compound & symmetry & system & method & remark & isotropic ¹⁷O hyperfine coupling a [MHz] & axial ¹⁷O hyperfine coupling b (A∥ = a + 2b) [MHz] & quadrupole coupling eQVzz/h of ¹⁷O [MHz] & net spin on the atom (in its Voronoi cell) [electrons] \\
\hline
monoclinic hafnia & P2$_{1}$/c & $\mathrm{Sc_{Hf}}$–$\mathrm{Lu_{Hf}}$ center, charge -1, spin 1/2, about C1 symmetry, nucleus: O with 1 Sc at 2.10 Å, 1 Hf at 2.20 Å and 1 Lu at 2.24 Å, with the most spin & DD-PBE0 on HSE06 geometries & this charge is never the stable one & -40.3 & -122 & -14.9 & 0.829 \\
corundum (aluminum oxide) & - & $\mathrm{Mg_{Al}}$–$\mathrm{C_{Al}}$ center, charge +1, spin 1/2, about C1 symmetry, nucleus: O with 2 Al at 1.82 to 1.91 Å and 1 Mg at 1.96 Å, with the most spin & DD-PBE0 on HSE06 geometries & - & -53.3 & -130 & -14.8 & 0.847 \\